First-principles data

Compound & Symmetry & System & Functional & Mean separation of the defect's oxygen atom from 3 neighbouring tungsten atoms [angstrom] & Mean separation of the defect's phosphorus atom from 3 neighbouring tungsten atoms [angstrom] \\
\hline
2H-WSe2 & P63/mmc, No. 194 & O–P complex (O_Se–P_Se), C_3v-symmetric center with charge -1, 2H host at measured lattice parameters & RPBE & 2.090 & 2.452 \\